Computed values

r2SCAN on r2SCAN+rVV10 geometries predicts that an S atom (in C6H13S; bonded to C, and to 3 Ru of the surface) of reacted HexSH (split into C6H13S (on Ru) and H (on Ru)) on bare Ru(0001) (coverage 0.99 per nm²) (remark: other products may be lower) has a ground-state q$_{Bader}$(S) of -0.34 e, a Bader charge of S with the core hole (hole charge included) of -0.36 e and an extra electrons in the adsorbate's Bader volumes with the core hole relative to the ground state (overestimate of charge transfer) of 0.89.

DFT-r2SCAN gives the complex formed by oxygen-site sulfur and a zinc vacancy defect in ZnO (zinc oxide) (charge -2, atom: S with 3 Zn at 2.24 to 2.25 Å, part of the defect) a S Bader charge q (ground state) of -0.90 e.

r2SCAN on r2SCAN+rVV10 geometries predicts that an S atom (bonded to 4 Mo of the surface) of reacted COS (split into CO (on Mo) and S (on Mo)) on bare Mo(110) (coverage 0.89 per nm²) (remark: other products may be lower) has a ground-state q$_{Bader}$(S) of -0.88 e, a Bader charge of S with the core hole (hole charge included) of -0.66 e and an extra electrons in the adsorbate's Bader volumes with the core hole relative to the ground state (overestimate of charge transfer) of 0.80.

DFT-r2SCAN predicts that the complex formed by hydrogen at an interstitial site and hydrogen at an interstitial site in tungstenite (tungsten disulfide) (space group No. 194) (2H phase, at the experimental lattice parameters, q = 0) has a mean Bader charge on 6 S atoms at 2.4 Å from the defect centre of -0.68 e, a mean Bader charge on 6 W atoms at 3.6 Å from the defect centre of 1.36 e, a mean Bader charge on 2 S atoms at 3.9 Å from the defect centre of -0.68 e and a mean Bader charge on 6 W atoms at 4.8 Å from the defect centre of 1.36 e.

r2SCAN on r2SCAN+rVV10 geometries gives an S atom (in Cl2HHfS; bonded to H and Hf; accepting an H bond from O) of the adsorbed product of the step O-HfCl3* + H2S → O-HfCl2(SH)* + HCl (earlier: HfCl4 binds at O-H and loses Cl as HCl) on hydroxylated α-cristobalite SiO$_2$(101) (single silanols, 4.9 OH/nm²) (coverage 0.61 × 10¹⁴ cm⁻²) (remark: the product may have lower forms) a ground-state q$_{Bader}$(S) of -0.49 e, a Bader charge of S with the core hole (hole charge included) of -0.27 e and an extra electrons in the adsorbate's Bader volumes with the core hole relative to the ground state (overestimate of charge transfer) of 0.16.

DFT-r2SCAN predicts that S_Rh at the (111) intrinsic stacking fault in Rh (rhodium) (space group No. 225) has a Bader charge on S at the site closest to the fault plane of -0.32 e, a nearest-neighbour distance of S at the site closest to the fault plane of 2.319 Å, a Bader charge of S far from the fault of -0.33 e, a d$_{NN}$(S) far from the fault of 2.335 Å and a relaxation volume Ω$_{rel}$ in the bulk-like region distant from the fault of 2.1 Å^3.